Simulation summary

intermetallic Y3NbRu4 (No. 123) / PET-OMat-S (machine-learned potential) / bulk elastic modulus: 131 GPa
TaWNb2C4 (tantalum tungsten niobium carbide) (No. 25) / PET-OMat-S (machine-learned potential) / bulk elastic modulus: 299 GPa
MgCd4Hg3S8 (magnesium cadmium mercury sulfide) (No. 156) / PET-MAD-S 1.6+D3(BJ) (machine-learned potential) / bulk elastic modulus: 60 GPa
intermetallic Mg2YZn4 (No. 139) / PET-OMAD-S (machine-learned potential) / bulk elastic modulus: 61 GPa
Mg2NbO3 (C2/m) / r2SCAN / bulk elastic modulus: 204 GPa
CsVCl6 (cesium vanadium chloride) (No. 148) / PBEsol / bulk elastic modulus: 11 GPa
NaInW2O8 (sodium indium tungsten oxide) (No. 164) / PBEsol / bulk elastic modulus: 43 GPa
intermetallic ReIr5 (No. 65) / HSE06 / bulk elastic modulus: 397 GPa